Computed values

- Ge7Si [Amm2], neutral Ge on the Si site (Ge_Si), 32-atom simulation cell, Ge-rich chemical potentials: PBEsol ΔE_f 0.03 eV
- hexagonal diamond Si [P63/mmc], neutral Li interstitial, 36-atom cell, from the pure elements: PET-MAD-S 1.6 (machine-learned potential) ΔE_f -0.36 eV
- LaScIr4 [F-43m], neutral La vacancy, 24-atom cell, from the pure elements: PET-OMAD-S (machine-learned potential) ΔE_f 3.12 eV
- Ge3Si3N8 [R3], neutral interstitial H (H_i), 28-atom cell, μ_i = μ_i(pure element): LAK (remark: doubtful: it includes the strain energy of another functional's geometry) ΔE_f 3.37 eV